{"compound": "LiSmS2", "space_group": "P-3m1", "method": "vdW-DF-cx", "density [g/cm³]": 4.32, "energy above competing phases [meV/atom]": 79}
{"compound": "Mn9O8Cl2", "space_group": "R-3m, No. 166", "method": "DFT (r2SCAN)", "density [g/cm³]": 4.91, "energy above competing phases [meV/atom]": 74, "cohesive energy [eV/atom]": 4.65}
{"compound": "Ba2TiO4", "space_group": "Cmcm, No. 63", "lab value": "Ba2TiO4 (P21/c): density 5.3 g/cm³ (pycnometric)", "method": "DFT (r2SCAN)", "density [g/cm³]": 4.84, "cohesive energy [eV/atom]": 6.11}
{"compound": "MgSnTeO6", "space_group": "P312, No. 149", "method": "DFT (r2SCAN)", "density [g/cm³]": 5.76, "energy above competing phases [meV/atom]": 73, "cohesive energy [eV/atom]": 4.45}
{"compound": "Zr3Pt4Sb4", "space_group": "P-43m, No. 215", "method": "DFT (r2SCAN)", "density [g/cm³]": 10.00, "cohesive energy [eV/atom]": 5.53}
{"compound": "Sr2Mn2NiSb4", "space_group": "P4mm", "method": "DFT (PBE)", "density [g/cm³]": 6.15, "energy above competing phases [meV/atom]": 40, "cohesive energy [eV/atom]": 3.42, "states at Fermi level [per eV per atom]": 0.53}
{"compound": "Cr4B6O15", "space_group": "P2_1, No. 4", "method": "r²SCAN+U", "density [g/cm³]": 3.23, "energy above competing phases [meV/atom]": 39}
{"compound": "KCoS2", "space_group": "P2_1/c, No. 14", "method": "DFT (r2SCAN)", "density [g/cm³]": 2.77, "energy above competing phases [meV/atom]": 47, "cohesive energy [eV/atom]": 3.67, "states at Fermi level [per eV per atom]": 0.20}